DFT results

We ran r²SCAN on LaNiRhP2 (P4/nmm) and found that its wavelength of the reflectance dip is 720 nm and its R_min at the reflectivity dip is 47 %. We ran r²SCAN on Ba2Sr3Au2 (C2/m) and found that its modulus of rigidity is 9.6 GPa, its Young's modulus is 24.1 GPa, its Poisson's ratio is 0.26, its density ρ is 5.20 g/cm³, its bulk modulus B is 16.4 GPa and its A^U is 0.45.